DFT results

magnesium indate (MgIn2O4) (Cmcm, No. 63) | r²SCAN (remark: without LO-TO splitting) | highest zone-center phonon frequency 626 cm-1